{"formula": "LiNaO6SnTe", "sg": "R3", "xc": "WC", "electron effective mass [m_0]": 0.44}
{"formula": "HgZn4Te5", "sg": "R3m", "case": "+2% uniaxial strain along [0001], other dimensions held", "xc": "WC", "electron effective mass [m_0]": 0.05}
{"formula": "CO2", "sg": "P42/mnm", "case": "under 1 GPa", "xc": "rVV10", "electron effective mass [m_0]": 0.73}
{"formula": "Pb3SSn3Te5", "sg": "Cm", "xc": "r2SCAN", "electron effective mass [m_0]": 0.17}
{"formula": "Ca2Cl6Mn", "sg": "R-3", "xc": "r2SCAN+rVV10", "electron effective mass [m_0]": 2.66}
{"formula": "Mo3Se8W", "sg": "P-6m2", "case": "-2% (0001) biaxial strain", "xc": "LDA", "electron effective mass [m_0]": 0.48}
{"formula": "O4TiZr", "sg": "P-421m", "case": "uniaxial [001] strain of +1%", "xc": "LDA", "remark": "doubtful", "electron effective mass [m_0]": 1.14}
{"formula": "FK3O4Se", "sg": "P-43m", "xc": "HSEsol", "electron effective mass [m_0]": 0.56}
{"formula": "C8O4Se2", "sg": "Pca21", "xc": "rVV10", "electron effective mass [m_0]": 2.54}
{"formula": "Al3O7V", "sg": "R3m", "xc": "r2SCAN", "remark": "doubtful", "electron effective mass [m_0]": 5.71}
{"formula": "C2H12B2N2", "sg": "P21/c", "xc": "LDA", "remark": "doubtful", "electron effective mass [m_0]": 1.55}
{"formula": "cubic perovskite F3MnTl", "xc": "mBJ", "electron effective mass [m_0]": 0.54}
{"formula": "Hf4SSe9Zr", "sg": "P3m1", "xc": "r2SCAN+D3(BJ)", "electron effective mass [m_0]": 0.67}
{"formula": "Br2CaI2Rb2", "sg": "I4/mmm", "xc": "PBEsol", "electron effective mass [m_0]": 0.32}
{"formula": "C7H8Se", "sg": "P21", "xc": "rVV10", "electron effective mass [m_0]": 1.52}
{"formula": "In3Al3P4As2", "sg": "P3m1", "case": "+3% biaxial strain in the (0001) plane", "xc": "HSE06", "electron effective mass [m_0]": 0.12}